{"formula": "La4Bi2N2Se", "sg": "C2/m, monoclinic", "xc": "r²SCAN+rVV10", "free-carrier plasma frequency [eV]": 1.97, "r.m.s. Fermi speed [×10⁵ m/s]": 4.33, "ρλ [×10⁻¹⁶ Ω m²]": 59.6, "minimum plasma energy ħω_p [eV]": 0.72, "plasma frequency along the direction where it is highest [eV]": 2.49, "product of resistivity and electron mean free path along the most favourable axis [×10⁻¹⁶ Ω m²]": 39.6}